Simulation summary

* Co substituting for Cu at the (211) twin boundary in θ-CuAl2, one solute atom per 0.74 nm²: RPBE (remark: not checked against measurements) min E$_{seg}$ vs. substitutional solute in bulk CuAl$_{2}$ (E$_{seg}$ < 0: segregation favored) -0.28 eV